According to r2SCAN, wolframite-type ScNbO4 (P2/c) has a lattice thermal conductivity along a at 300 K by the Boltzmann equation in r2SCAN of 8.79 W/(m K), a lattice thermal conductivity along b at 300 K by the Boltzmann equation in r2SCAN of 5.70 W/(m K), a lattice thermal conductivity along c at 300 K by the Boltzmann equation in r2SCAN of 10.46 W/(m K), a free path beyond which half of the heat is carried at 300 K by the Boltzmann equation in r2SCAN of 22.8 nm, a mean lattice thermal conductivity with one isotope of each element at 300 K by the Boltzmann equation in r2SCAN of 8.32 W/(m K) and a share of the heat-carrying phonons' scattering that is by four-phonon collisions at 300 K by the Boltzmann equation in r2SCAN of 3.7 %.
At the r2SCAN level, the (01-12) surface of Ta3MnFe8 (R3m) shows a surface energy of 2.80 J/m².
At the r2SCAN level, Ta2CaN4 (Ama2, #40) shows a bulk modulus of 154 GPa.
According to r2SCAN, Al5RuMn4 (P4/m, #83) has a formation energy of -0.38 eV per atom.
At the HSE06 level, Ho2SiI2 (R-3m, #166) (remark: 4f levels left out) shows a calculated band gap of 0.48 eV.
According to r2SCAN+U, Ni3Zn3Sb4O16 (P21/c, #14) has a density of 6.26 g/cm³ and an energy above competing phases of 143 meV/atom.
According to HSE06, Sn5Te6 (R-3m, #166) has a calculated band gap of 0.00 eV.
According to r2SCAN, CuLaGe2 (Cmcm, #63) has a phonon-limited resistivity at 300 K along the best direction in r2SCAN, with any correction for spin-orbit coupling of 28.41 μΩ cm.
At the r2SCAN+rVV10 level, MnZn3S4 (I-42m, #121) shows a volume of 19.9 Å³ per atom.
According to Meep, on r2SCAN with the gap of HSE06, orthorhombic Mo3Al2O12 (gap: HSE06, wavelength: 200, period: 100, width: 30, height: 150) has a wire-grid extinction ratio at 200 nm of 36.2 dB and a wire-grid transmittance at 200 nm of 27 %.
At the r2SCAN+DMFT at 600 K with a U on the anions, paramagnetic, at long wavelengths level, RuSrO4 (I41/a, #88) (double counting: following, bands: r2scan, kelvin: 600, wavelength: 633) shows a long-wave refractive index by DMFT of 2.38.
According to r2SCAN, the (11-22) surface of Sn4Ga2Mn6Th (P6/mmm, #191) has a surface energy of 1.12 J/m².